| crystal | symmetry | method | min. optical phonon freq. at Γ (imag. as negative) [cm-1] |
|---|---|---|---|
| tetragonal PbRu2NbO6 | P4/mmm | DFT-PBEsol | -311.2 |